Relaxed structures from a DFT study of these cases:
- an O vacancy with added H near the interface of Al2O3 on GaN(0001)
- an O vacancy near the interface of Al2O3 on GaN(0001)

They can include metastable forms and reference structures, such as a clean host or a free molecule. Learned potentials proposed many of the starting structures, and made any amorphous part.

A periodic cell (Al52Ga75H5N75O78, charge +3), relaxed in r2SCAN:
285
Lattice="11.4785 0 0 -0.4415 11.47 0 -0.3313 -0.3754 23.6772" pbc="T T T"
N 3.452 0.868 0.012
N 5.608 3.221 0.002
N 8.756 2.442 0.128
N 2.557 3.993 0.131
N 10.969 4.774 0.114
N 7.868 5.481 0.071
N 6.971 8.535 0.139
N 0.817 10.091 0.121
N 6.553 0.156 0.227
N 0.354 1.681 0.205
N 4.752 6.256 0.204
N 3.894 9.335 0.186
N 1.684 7.053 0.267
N 10.055 7.828 0.301
N 9.173 10.879 0.292
Ga 5.183 1.468 0.709
Ga 2.175 2.181 0.729
Ga 7.369 3.718 0.711
Ga 10.492 3.005 0.778
Ga 4.334 4.458 0.791
Ga 1.231 5.233 0.813
Ga 9.599 5.993 0.808
Ga 6.558 6.746 0.794
Ga 3.478 7.556 0.845
Ga 5.671 9.812 0.807
Ga 2.576 10.62 0.792
Ga 10.972 11.348 0.834
Ga 8.308 0.716 0.857
Ga 0.348 8.344 0.867
Ga 8.687 9.074 0.889
N 5.195 1.452 2.68
N 2.118 2.21 2.687
N 10.504 2.984 2.725
N 7.401 3.737 2.691
N 4.318 4.495 2.738
N 6.535 6.797 2.741
N 5.653 9.863 2.745
N 2.552 10.636 2.735
N 8.289 0.702 2.779
N 1.229 5.271 2.751
N 9.615 6.024 2.755
N 3.439 7.569 2.773
N 0.354 8.341 2.791
N 8.722 9.101 2.808
N 10.954 11.392 2.762
Ga 5.648 3.223 3.35
Ga 6.512 0.191 3.364
Ga 3.441 0.956 3.353
Ga 0.358 1.719 3.362
Ga 8.731 2.492 3.374
Ga 2.553 3.987 3.362
Ga 10.942 4.76 3.384
Ga 7.844 5.51 3.363
Ga 4.769 6.28 3.364
Ga 1.673 7.051 3.395
Ga 10.052 7.813 3.387
Ga 6.954 8.582 3.401
Ga 3.882 9.367 3.367
Ga 0.799 10.129 3.402
Ga 9.175 10.897 3.394
N 6.511 0.21 5.313
N 3.425 0.979 5.306
N 0.345 1.732 5.315
N 8.732 2.497 5.332
N 5.64 3.249 5.305
N 2.537 4.011 5.319
N 10.934 4.774 5.34
N 7.841 5.542 5.316
N 4.76 6.309 5.315
N 1.659 7.067 5.343
N 10.048 7.834 5.34
N 6.957 8.615 5.346
N 3.872 9.388 5.311
N 0.781 10.143 5.347
N 9.169 10.913 5.34
Ga 5.187 1.476 5.948
Ga 7.397 3.765 5.948
Ga 4.309 4.521 5.92
Ga 9.601 6.046 5.943
Ga 6.526 6.823 5.941
Ga 3.438 7.6 5.909
Ga 0.335 8.354 5.941
Ga 8.731 9.128 5.947
Ga 5.632 9.905 5.947
Ga 2.557 10.669 5.935
Ga 11.374 -0.04 5.952
Ga 8.273 0.712 5.955
Ga 2.1 2.236 5.968
Ga 10.499 2.99 5.967
Ga 1.218 5.28 5.96
N -0.107 -0.024 7.909
N 8.266 0.716 7.917
N 5.171 1.497 7.901
N 2.082 2.256 7.939
N 10.498 2.993 7.935
N 7.39 3.785 7.906
N 4.295 4.543 7.872
N 1.198 5.3 7.941
N 9.589 6.058 7.91
N 6.528 6.859 7.9
N 3.432 7.629 7.852
N 0.328 8.371 7.911
N 8.744 9.149 7.911
N 5.624 9.938 7.898
N 2.552 10.695 7.882
Ga 4.74 6.336 8.442
Ga 1.688 7.104 8.447
Ga 8.712 2.5 8.521
Ga 5.616 3.273 8.51
Ga 2.552 4.034 8.536
Ga 10.891 4.781 8.54
Ga 7.822 5.564 8.53
Ga 10.031 7.837 8.484
Ga 6.955 8.674 8.482
Ga 3.861 9.413 8.498
Ga 0.794 10.184 8.46
Ga 9.174 10.943 8.542
Ga 6.491 0.251 8.567
Ga 3.419 0.997 8.561
Ga 0.335 1.724 8.603
N 4.719 6.363 10.367
N 1.693 7.134 10.433
N 6.968 8.735 10.428
N 3.845 9.431 10.44
N 0.813 10.161 10.411
N 6.454 0.311 10.542
N 3.375 1.023 10.526
N 8.7 2.518 10.456
N 5.599 3.301 10.454
N 2.548 4.083 10.53
N 10.853 4.784 10.538
N 7.79 5.596 10.531
N 10.05 7.827 10.505
N 9.193 10.962 10.516
N 0.328 1.689 10.62
Ga 0.353 8.388 10.801
Ga 1.191 5.363 10.933
Ga 6.437 6.928 10.942
Ga 3.459 7.653 11.04
Ga 8.746 9.19 11.017
Ga 10.436 2.958 11.123
Ga 7.361 3.768 11.053
Ga 4.35 4.614 11.065
Ga 5.596 9.982 11.082
Ga 2.543 10.686 11.114
Ga -0.072 -0.151 11.212
Ga 8.251 0.751 11.158
Ga 5.098 1.583 11.202
Ga 2.085 2.308 11.181
Ga 9.531 6.079 11.161
H 8.302 0.787 12.71
O 0.694 5.747 12.699
O 6.323 7.445 12.71
H -0.011 5.097 12.833
O 7.284 3.4 12.892
O 4.766 4.788 12.91
O 3.7 7.515 12.861
O 8.99 8.977 12.886
O 5.217 10.032 12.894
O -0.141 10.44 12.913
O 4.668 2.013 13.027
O 1.888 2.639 13.036
O 10.29 2.916 13.017
O 2.509 10.875 12.976
O 8.864 6.294 13.255
Al 7.855 7.771 13.404
Al 8.668 2.741 13.849
Al 5.623 3.349 13.788
Al 5.064 8.42 13.757
Al 3.992 6.066 13.865
Al 10.504 9.257 13.93
Al 4.031 10.954 13.998
Al 0.399 2.835 14.074
Al 1.126 11.214 14.145
O 0.165 1.012 14.344
O -0.204 7.758 14.301
Al 3.088 2.351 14.375
Al 0.73 6.288 14.458
O -0.016 4.561 14.708
O 8.69 1.233 14.849
Al 8.883 5.538 14.827
O 2.489 6.037 14.765
O 7.015 8.548 14.805
O 5.573 0.394 15.033
O 5.029 6.928 14.984
O 4.118 9.421 14.981
O 3.17 0.657 15.063
O 4.221 3.593 15.054
O 6.68 2.854 15.233
O 8.933 3.856 15.187
O 9.498 10.161 15.183
Al 10.243 0.453 15.269
O 1.623 2.729 15.513
O 0.785 10.162 15.486
Al 7.046 1.065 15.614
O 7.308 5.74 15.694
Al 7.999 9.564 15.915
Al 6.437 7.26 16.063
O 9.822 6.039 16.219
Al 7.395 4.043 16.405
Al -0.305 4.871 16.411
Al 4.549 0.769 16.535
O 0.75 6.234 16.532
Al 2.464 6.378 16.509
O 7.244 10.953 16.56
Al 4.006 9.098 16.674
O 10.703 1.294 16.761
Al 4.336 3.856 16.796
Al 0.874 2.069 16.925
O 2.492 8.139 16.85
O 8.057 8.112 16.933
Al 0.978 9.191 16.871
O 6.196 1.362 17.234
Al 9.621 7.415 17.247
O 5.313 7.997 17.328
O 3.817 2.25 17.354
O 10.766 8.754 17.411
O -0.055 3.536 17.543
O 5.934 4.331 17.486
O 3.267 5.147 17.458
O 3.976 10.687 17.495
O 8.706 3.816 17.755
Al 9.776 2.374 17.894
Al 7.201 0.274 18.074
O 1.56 1.474 18.427
O 8.636 1.107 18.545
O 1.488 9.837 18.527
O 9.689 6.666 18.833
Al 10.435 9.447 19.04
Al 3.35 2.263 19.088
Al 9.05 4.983 19.082
Al 5.066 7.625 19.069
Al 5.847 4.557 19.301
O 8.758 10.017 19.271
O 5.976 10.727 19.273
Al 1.619 -0.047 19.361
O 2.171 3.661 19.391
Al 2.936 5.282 19.41
O 4.653 5.959 19.442
O 1.643 6.558 19.379
O 3.713 8.744 19.41
Al 4.147 10.578 19.408
O -0.573 11.091 19.351
O 10.57 2.147 19.491
Al 0.402 3.317 19.548
Al 1.874 8.374 19.628
O 3.456 0.517 19.661
Al 9.866 0.501 19.686
O 4.807 3.196 19.75
O 10.757 4.731 19.716
O 7.481 5.019 19.835
Al -0.193 6.517 19.827
O 6.521 8.028 19.907
O -0.002 8.322 19.921
Al 7.194 9.599 19.851
O 1.609 -0.295 21.224
O 3.019 5.124 21.337
O 9.293 0.588 21.382
O 6.742 2.045 21.358
O 0.585 3.443 21.419
O 1.96 8.619 21.44
O 4.002 10.538 21.355
O 3.419 2.237 21.58
Al 5.256 2.894 21.639
O 8.973 3.818 21.595
O 5.771 4.733 21.597
O 10.81 6.292 21.576
O 7.339 9.673 21.606
O 8.058 6.874 21.712
O 4.827 7.605 21.728
Al 3.224 0.411 21.75
Al 7.578 5.079 21.773
O 10.125 9.263 21.763
Al 8.347 2.1 21.934
Al 2.276 3.6 21.944
Al 10.649 4.461 21.896
Al 6.649 8.02 21.891
Al 0.501 9.628 21.921
Al 4.459 5.869 22.032
Al 3.626 8.931 22.014
Al 9.667 7.507 22.16
Al 8.812 10.447 22.161
H 6.247 -0.23 22.882
H 0.017 1.299 22.861
H 1.341 6.705 22.924

A periodic cell (Al52Ga75H5N75O78, charge +2, net moment 1 μB), relaxed in r2SCAN:
285
Lattice="11.4785 0 0 -0.4415 11.47 0 -0.3313 -0.3754 23.6772" pbc="T T T"
N 0.799 10.087 0.015
N 8.76 2.46 0.115
N 2.538 4.01 0.068
N 7.879 5.497 0.06
N 6.967 8.559 0.148
N 6.547 0.178 0.226
N 0.345 1.689 0.192
N 10.967 4.778 0.2
N 4.751 6.278 0.162
N 3.911 9.375 0.194
N 1.693 7.061 0.253
N 10.055 7.829 0.272
N 9.166 10.883 0.283
Ga 5.167 1.483 0.674
Ga 2.165 2.198 0.704
Ga 7.373 3.735 0.696
Ga 2.547 10.636 0.741
Ga 10.484 2.991 0.81
Ga 4.324 4.481 0.757
Ga 1.251 5.248 0.833
Ga 9.583 6.016 0.839
Ga 6.559 6.756 0.779
Ga 3.486 7.581 0.828
Ga 0.349 8.358 0.828
Ga 5.679 9.834 0.832
Ga 10.976 11.335 0.797
Ga 8.309 0.73 0.851
Ga 8.694 9.078 0.886
N 5.189 1.445 2.656
N 2.12 2.206 2.669
N 10.511 2.968 2.744
N 7.404 3.729 2.681
N 4.313 4.493 2.711
N 6.534 6.786 2.733
N 2.545 10.625 2.701
N 10.964 11.374 2.736
N 8.295 0.693 2.773
N 1.241 5.263 2.76
N 9.62 6.018 2.773
N 3.442 7.563 2.758
N 0.361 8.328 2.761
N 8.732 9.086 2.804
N 5.654 9.855 2.761
Ga 3.437 0.938 3.34
Ga 5.644 3.217 3.334
Ga 6.513 0.186 3.36
Ga 0.365 1.694 3.367
Ga 8.733 2.482 3.379
Ga 2.559 3.975 3.372
Ga 10.953 4.749 3.399
Ga 7.845 5.501 3.37
Ga 4.766 6.275 3.365
Ga 1.68 7.046 3.404
Ga 10.07 7.806 3.402
Ga 6.962 8.568 3.402
Ga 3.874 9.357 3.37
Ga 0.802 10.108 3.4
Ga 9.187 10.883 3.389
N 6.519 0.177 5.306
N 3.427 0.933 5.299
N 0.356 1.693 5.324
N 8.746 2.469 5.33
N 5.643 3.224 5.293
N 2.544 3.979 5.328
N 10.951 4.746 5.349
N 7.854 5.516 5.318
N 4.757 6.285 5.319
N 1.668 7.032 5.349
N 10.073 7.803 5.349
N 6.969 8.583 5.342
N 3.869 9.344 5.32
N 0.79 10.094 5.343
N 9.19 10.878 5.334
Ga 8.29 0.676 5.94
Ga 5.192 1.443 5.934
Ga 7.408 3.735 5.942
Ga 4.314 4.496 5.935
Ga 6.529 6.792 5.944
Ga 5.634 9.864 5.945
Ga -0.081 -0.089 5.974
Ga 2.112 2.2 5.977
Ga 10.514 2.965 5.982
Ga 1.229 5.253 6.001
Ga 9.62 6.016 5.97
Ga 3.428 7.559 5.964
Ga 0.357 8.309 5.996
Ga 8.749 9.088 5.957
Ga 2.552 10.62 5.959
N -0.067 -0.099 7.929
N 8.289 0.665 7.89
N 5.184 1.444 7.883
N 2.107 2.197 7.946
N 7.412 3.738 7.892
N 4.304 4.505 7.887
N 9.619 6.009 7.926
N 6.534 6.809 7.89
N 3.409 7.556 7.923
N 8.765 9.09 7.906
N 5.626 9.871 7.895
N 2.545 10.614 7.907
N 10.519 2.959 7.952
N 1.217 5.241 7.978
N 0.364 8.291 7.957
Ga 6.516 0.187 8.527
Ga 3.436 0.912 8.544
Ga 8.731 2.444 8.511
Ga 5.636 3.23 8.478
Ga 7.842 5.528 8.528
Ga 4.764 6.295 8.49
Ga 6.977 8.613 8.486
Ga 3.863 9.344 8.534
Ga 9.194 10.885 8.529
Ga 0.349 1.669 8.596
Ga 2.563 3.977 8.574
Ga 10.92 4.75 8.618
Ga 1.669 7.012 8.628
Ga 10.067 7.789 8.555
Ga 0.802 10.078 8.578
N 8.718 2.438 10.449
N 5.638 3.244 10.416
N 4.772 6.313 10.422
N 6.988 8.668 10.421
N 6.489 0.226 10.486
N 3.433 0.892 10.509
N 7.802 5.537 10.491
N 10.05 7.772 10.511
N 3.854 9.343 10.486
N 0.819 10.036 10.539
N 9.216 10.911 10.472
N 0.345 1.65 10.607
N 2.598 3.95 10.562
N 10.873 4.748 10.627
N 1.677 6.941 10.656
Ga 7.401 3.725 10.996
Ga 4.386 4.544 11.046
Ga 6.508 6.875 11.035
Ga 8.773 9.14 11.012
Ga 5.631 9.903 11.046
Ga 5.168 1.505 11.079
Ga 2.139 2.156 11.119
Ga 10.438 2.921 11.108
Ga 3.464 7.562 11.108
Ga 8.279 0.661 11.161
Ga 9.511 6.048 11.226
Ga 0.332 8.252 11.247
Ga 2.555 10.588 11.184
Ga -0.512 11.277 11.204
Ga 1.203 5.12 11.262
H 8.265 0.558 12.691
O 7.354 3.429 12.842
O 6.558 7.439 12.796
O 4.819 2.038 12.902
O 4.854 4.782 12.902
O 3.88 7.526 12.913
O 9.032 9.129 12.873
O 5.365 9.984 12.885
O 1.992 1.887 13.047
O 10.323 2.744 13.032
O 1.154 4.37 13.009
O -0.263 10.791 13.039
O 8.933 6.276 13.065
O 2.619 10.822 13.098
H -0.291 6.551 13.595
Al 8.101 7.818 13.583
Al 0.521 2.7 13.717
Al 5.729 3.414 13.727
Al 5.308 8.372 13.795
Al 8.718 2.969 13.896
Al 4.148 6.074 13.863
Al 4.199 10.765 13.963
Al 3.46 2.034 14.088
Al 10.391 9.51 14.076
Al 1.578 -0.172 14.194
O -0.348 5.954 14.354
O 8.537 1.401 14.734
Al 1.141 5.046 14.699
O 2.705 5.848 14.805
Al 9.361 5.878 14.79
O 6.946 8.687 14.831
O 0.262 1.089 14.863
O 5.391 0.569 14.965
O 4.23 3.388 15.003
O 5.168 6.855 15.031
O 9.574 7.86 14.987
O 4.276 9.371 15.024
O 9.133 4.152 15.125
O 2.944 0.754 15.248
O 6.772 3.092 15.212
O 0.591 9.842 15.213
Al 10.03 0.667 15.311
O 0.969 3.373 15.315
O 9.346 10.416 15.252
Al 6.918 1.248 15.582
O 7.623 6.032 15.696
Al 7.846 9.765 15.927
Al 6.511 7.368 16.113
Al 7.571 4.315 16.306
O 0.925 5.839 16.483
Al 2.557 6.402 16.483
O 7.113 11.185 16.535
Al 4.357 0.863 16.552
Al 0.571 2.041 16.591
Al 4.399 3.88 16.731
O 2.456 8.157 16.747
Al 4.002 9.12 16.709
O 10.28 1.486 16.804
Al 9.571 7.798 16.788
Al 0.958 9.257 16.846
O 9.791 6.076 17.02
O 7.949 8.398 17.068
O 6.049 1.517 17.182
O 5.291 8.017 17.338
O 3.745 2.378 17.399
O 5.99 4.51 17.365
Al -0.286 5.086 17.369
O 3.93 10.746 17.441
O 3.351 5.185 17.475
O 10.823 8.806 17.466
O -0.025 3.415 17.66
O 8.665 3.976 17.771
O 1.385 1.194 17.895
Al 7.081 0.475 18.081
Al 9.612 2.506 18.068
O 1.568 9.865 18.441
O 8.476 1.254 18.729
Al 8.995 5.6 18.77
Al 1.479 -0.022 19.148
Al 5.083 7.686 19.078
Al 3.475 2.379 19.152
Al 5.924 4.681 19.191
O 10.865 5.111 19.199
Al 10.198 9.234 19.187
O 5.864 10.87 19.241
O 1.668 6.661 19.341
O 9.647 7.305 19.274
O 3.74 8.821 19.334
O 8.624 10.156 19.307
Al 4.056 10.671 19.35
O -0.67 10.963 19.322
O 2.161 3.635 19.39
Al 2.951 5.323 19.37
Al 0.352 3.385 19.491
O 4.675 6.025 19.457
O 3.359 0.625 19.57
O 10.554 2.17 19.59
Al 1.957 8.47 19.622
Al 9.82 0.466 19.665
O 4.918 3.302 19.714
O 7.53 5.258 19.73
Al -0.164 6.741 19.913
O 6.509 8.141 19.915
Al 7.065 9.757 19.873
O 0.159 8.529 20.098
O 1.573 -0.27 21.11
O 0.522 3.682 21.319
O 3.035 5.174 21.282
O 3.957 10.623 21.289
O 9.303 0.613 21.403
O 6.769 2.106 21.351
O 2.068 8.645 21.445
O 3.417 2.31 21.482
Al 5.301 2.97 21.628
O 8.993 3.883 21.578
O 5.816 4.796 21.578
O 10.778 6.261 21.567
O 7.218 9.787 21.638
Al 3.149 0.463 21.668
Al 7.603 5.141 21.721
O 7.999 6.924 21.74
O 4.832 7.67 21.717
O 10.003 9.252 21.689
Al 0.491 9.605 21.753
Al 8.38 2.133 21.909
Al 2.249 3.673 21.871
Al 6.631 8.091 21.893
Al 10.607 4.506 22.05
Al 4.48 5.924 21.982
Al 3.669 9.02 22.031
Al 9.613 7.517 22.123
Al 8.758 10.473 22.15
H -0.02 1.29 22.848
H 6.259 -0.229 22.883
H 1.371 6.704 22.911
N 3.097 0.523 23.629
N 5.271 2.87 23.652

A periodic cell (Al52Ga75H5N75O78, charge +2, net moment 1 μB), relaxed in r2SCAN:
285
Lattice="11.4785 0 0 -0.4415 11.47 0 -0.3313 -0.3754 23.6772" pbc="T T T"
N 0.804 10.087 0.013
N 8.759 2.457 0.115
N 2.545 4.008 0.083
N 7.873 5.49 0.068
N 6.55 0.179 0.229
N 0.348 1.692 0.19
N 10.969 4.776 0.187
N 4.754 6.278 0.16
N 10.05 7.841 0.22
N 6.968 8.56 0.154
N 3.922 9.378 0.206
N 1.7 7.062 0.259
N 9.171 10.888 0.276
Ga 5.168 1.482 0.674
Ga 2.167 2.198 0.703
Ga 7.374 3.731 0.693
Ga 2.549 10.634 0.737
Ga 8.314 0.73 0.845
Ga 10.486 2.999 0.795
Ga 4.329 4.482 0.753
Ga 1.248 5.249 0.822
Ga 9.591 6.029 0.804
Ga 6.561 6.756 0.773
Ga 3.49 7.582 0.821
Ga 0.337 8.352 0.802
Ga 5.688 9.837 0.835
Ga 10.981 11.338 0.784
Ga 8.704 9.075 0.861
N 5.192 1.45 2.66
N 2.122 2.211 2.671
N 10.512 2.975 2.738
N 7.405 3.732 2.683
N 4.317 4.499 2.713
N 6.536 6.792 2.731
N 0.36 8.334 2.747
N 2.548 10.632 2.7
N 10.966 11.382 2.729
N 8.297 0.697 2.771
N 1.243 5.269 2.756
N 9.623 6.028 2.753
N 3.446 7.57 2.756
N 8.735 9.093 2.79
N 5.659 9.864 2.765
Ga 3.439 0.943 3.334
Ga 5.646 3.223 3.328
Ga 6.517 0.193 3.356
Ga 0.366 1.701 3.354
Ga 8.736 2.487 3.368
Ga 2.561 3.983 3.361
Ga 10.952 4.759 3.379
Ga 7.85 5.508 3.351
Ga 4.769 6.282 3.356
Ga 1.68 7.055 3.384
Ga 10.07 7.813 3.381
Ga 6.969 8.575 3.39
Ga 3.878 9.365 3.358
Ga 0.803 10.113 3.38
Ga 9.189 10.887 3.374
N 6.522 0.189 5.307
N 3.429 0.946 5.299
N 0.358 1.704 5.317
N 8.746 2.478 5.326
N 5.644 3.234 5.293
N 2.546 3.991 5.324
N 10.952 4.758 5.339
N 7.856 5.526 5.309
N 4.761 6.295 5.314
N 1.671 7.048 5.338
N 10.072 7.815 5.335
N 6.972 8.595 5.336
N 3.873 9.36 5.313
N 0.792 10.11 5.33
N 9.19 10.889 5.326
Ga 8.293 0.687 5.934
Ga 5.194 1.454 5.928
Ga 7.409 3.746 5.929
Ga 4.317 4.509 5.922
Ga 9.619 6.03 5.949
Ga 6.534 6.804 5.93
Ga 3.435 7.575 5.941
Ga 8.75 9.101 5.943
Ga 5.639 9.876 5.936
Ga 2.554 10.633 5.945
Ga -0.081 -0.079 5.956
Ga 2.113 2.212 5.964
Ga 10.515 2.975 5.961
Ga 1.231 5.269 5.977
Ga 0.355 8.326 5.968
N -0.071 -0.083 7.917
N 8.291 0.68 7.893
N 5.184 1.457 7.883
N 2.106 2.217 7.946
N 10.52 2.971 7.938
N 7.409 3.749 7.885
N 4.306 4.522 7.883
N 9.617 6.027 7.913
N 6.538 6.825 7.881
N 3.424 7.58 7.902
N 0.36 8.32 7.929
N 8.765 9.105 7.899
N 5.632 9.889 7.893
N 2.546 10.633 7.899
N 1.22 5.269 7.968
Ga 6.517 0.204 8.525
Ga 3.434 0.928 8.535
Ga 8.731 2.462 8.498
Ga 5.634 3.241 8.47
Ga 2.566 4 8.548
Ga 7.84 5.538 8.511
Ga 4.769 6.315 8.476
Ga 10.071 7.809 8.534
Ga 6.98 8.627 8.478
Ga 3.869 9.367 8.521
Ga 9.196 10.896 8.524
Ga 0.346 1.679 8.578
Ga 10.917 4.763 8.572
Ga 1.679 7.061 8.575
Ga 0.801 10.1 8.559
N 8.726 2.466 10.443
N 5.625 3.254 10.412
N 4.781 6.333 10.412
N 6.99 8.681 10.42
N 6.49 0.251 10.496
N 3.417 0.921 10.507
N 7.804 5.54 10.48
N 10.06 7.789 10.491
N 3.861 9.376 10.479
N 0.819 10.066 10.519
N 9.217 10.918 10.478
N 0.337 1.654 10.598
N 2.589 3.994 10.57
N 10.89 4.762 10.599
N 1.699 7.024 10.589
Ga 7.389 3.732 10.993
Ga 4.395 4.57 11.04
Ga 6.52 6.887 11.028
Ga 8.775 9.144 11.014
Ga 5.638 9.922 11.042
Ga 8.286 0.684 11.141
Ga 5.152 1.52 11.091
Ga 2.12 2.192 11.093
Ga 10.453 2.932 11.082
Ga 1.225 5.238 11.085
Ga 3.486 7.595 11.096
Ga 9.521 6.065 11.17
Ga 0.337 8.292 11.249
Ga 2.549 10.611 11.169
Ga -0.51 11.277 11.211
H 8.322 0.64 12.677
O 7.293 3.357 12.828
O 6.614 7.397 12.803
O 4.753 2.01 12.917
O 4.829 4.769 12.9
O 3.913 7.519 12.901
O 9.052 9.096 12.873
O 5.38 9.974 12.883
O 1.942 2.12 13.011
O 10.332 2.771 13.048
O 0.9 4.816 13.015
H -0.049 5.019 13.024
O 9.031 6.213 13.031
O -0.241 10.746 13.055
O 2.605 10.829 13.093
Al 8.16 7.771 13.596
Al 5.669 3.374 13.738
Al 8.653 2.837 13.846
Al 5.349 8.356 13.796
Al 0.428 2.499 13.856
Al 4.148 6.072 13.87
Al 4.197 10.748 13.955
Al 3.376 2.064 14.104
Al 10.405 9.439 14.088
Al 1.146 11.172 14.249
O 8.502 1.313 14.748
Al 9.254 5.704 14.719
O 2.71 5.855 14.829
O 6.971 8.66 14.823
O 0.218 1.012 14.877
Al 1.156 5.057 14.877
O 5.356 0.531 14.989
O 4.161 3.409 14.992
O 10.916 5.331 15.03
O 5.186 6.838 15.028
O 9.636 7.77 14.956
O 4.29 9.35 15.015
O 8.898 4.003 15.097
O 2.887 0.736 15.224
O 6.637 3.012 15.235
O 1.116 3.289 15.295
O 0.585 9.76 15.25
O 9.352 10.342 15.279
Al 9.986 0.595 15.385
Al 6.875 1.211 15.611
O 7.634 5.996 15.666
Al 7.827 9.739 15.948
Al 6.53 7.336 16.121
Al 7.51 4.247 16.321
Al 2.641 6.412 16.538
Al 4.34 0.837 16.565
O 7.116 11.164 16.558
Al 0.572 2.061 16.671
Al 4.408 3.853 16.73
O 1.041 5.854 16.659
Al 4.024 9.116 16.71
O 10.292 1.473 16.823
Al 11.022 5.059 16.846
Al 9.572 7.775 16.752
O 2.491 8.162 16.762
Al 0.951 9.191 16.905
O 7.95 8.36 17.054
O 6.029 1.474 17.215
O 9.718 6.13 17.27
O 5.301 7.995 17.338
O 3.73 2.356 17.377
O 5.987 4.495 17.369
O 3.925 10.73 17.444
O 3.427 5.173 17.49
O 10.808 8.746 17.515
O -0.112 3.508 17.593
O 8.628 3.944 17.752
O 1.393 1.208 17.936
Al 7.087 0.462 18.113
Al 9.602 2.522 18.073
O 1.577 9.852 18.459
O 8.484 1.249 18.734
Al 9.063 5.568 18.891
Al 3.437 2.373 19.135
Al 5.095 7.676 19.09
Al 1.478 -0.038 19.175
Al 5.926 4.667 19.205
O 3.757 8.816 19.345
Al 10.191 9.184 19.273
O 8.624 10.151 19.297
O 5.865 10.85 19.254
O -0.664 10.935 19.333
O 2.134 3.64 19.351
O 10.771 5.034 19.431
Al 2.958 5.301 19.377
O 1.704 6.647 19.385
Al 4.058 10.663 19.363
O 10.589 2.166 19.547
Al 0.302 3.483 19.47
O 4.686 6.02 19.483
O 9.65 7.316 19.537
O 3.364 0.618 19.569
Al 9.843 0.468 19.656
O 4.891 3.295 19.699
Al 1.98 8.45 19.655
O 7.533 5.22 19.758
O 6.524 8.129 19.918
Al 7.075 9.746 19.883
Al -0.122 6.684 19.958
O 0.206 8.513 20.127
O 1.585 -0.276 21.116
O 6.765 2.102 21.348
O 0.541 3.63 21.341
O 3.043 5.141 21.288
O 3.971 10.628 21.3
O 9.31 0.622 21.393
O 3.419 2.299 21.489
O 2.099 8.647 21.473
Al 5.29 2.959 21.621
O 8.994 3.875 21.6
O 5.809 4.774 21.585
O 7.23 9.778 21.645
Al 3.155 0.46 21.673
Al 7.596 5.121 21.728
O 10.886 6.279 21.666
O 4.844 7.666 21.724
O 10.014 9.278 21.658
O 7.987 6.899 21.763
Al 0.508 9.592 21.751
Al 8.38 2.135 21.906
Al 2.247 3.653 21.885
Al 6.641 8.08 21.9
Al 10.632 4.509 22.016
Al 4.481 5.915 21.973
Al 9.627 7.508 22.029
Al 3.694 9.023 22.045
Al 8.768 10.483 22.141
H -0.01 1.302 22.846
H 6.26 -0.228 22.885
H 1.363 6.698 22.916
N 3.1 0.521 23.636
N 5.272 2.865 23.656
